{"formula": "RbY(SeO3)Cl2", "sg": "P-1", "xc": "r²SCAN", "ion-clamped dielectric constant (r²SCAN)": 2.65}
{"formula": "LiAlGeSe4", "sg": "I222", "xc": "r²SCAN", "ion-clamped dielectric constant (r²SCAN)": 5.40}
{"formula": "PaBO4", "sg": "I4_1/amd", "xc": "r²SCAN", "ion-clamped dielectric constant (r²SCAN)": 5.05}
{"formula": "MgSO4", "sg": "R-3c", "xc": "r²SCAN", "ion-clamped dielectric constant (r²SCAN)": 2.38}
{"formula": "CdAlAsSe", "sg": "R3m", "xc": "r²SCAN", "ion-clamped dielectric constant (r²SCAN)": 7.42}
{"formula": "β-Ga2O3", "sg": "C2/m", "measured": "electronic permittivity 3.53 (β)", "xc": "r²SCAN", "ion-clamped dielectric constant (r²SCAN)": 3.76}
{"formula": "BiSbBr6", "sg": "R3", "xc": "r²SCAN", "ion-clamped dielectric constant (r²SCAN)": 4.90}
{"formula": "CaZnSi3O8", "sg": "P-1", "xc": "r²SCAN", "ion-clamped dielectric constant (r²SCAN)": 2.63}